Simulation summary

With BEEF-vdW on rev-vdW-DF2 geometries, we obtain for an ordered monolayer of the phosphonic acid C18H39O3P (R-PO(OH)2 → RPO3* + H2, R = octadecyl) on pristine (111) facet of Ni (coverage 3.21 molecules nm⁻², 1 per surface cell) (remark: not checked against measurements; uncertain by about 0.2 μB) a change in the ferromagnetic slab's spin moment on coating of 0.5 μB per molecule. With optB88-vdW on rev-vdW-DF2 geometries, we obtain for an ordered monolayer of the amine C10H6F17N (R-NH2 → RNH2*, R = 1H,1H,2H,2H-perfluorodecyl) on bare Co(0001) (2.72 molecules per nm², 1 per cell) (remark: not checked against measurements; uncertain by about 0.2 μB) a change in the ferromagnetic slab's spin moment on coating of -0.4 μB per molecule.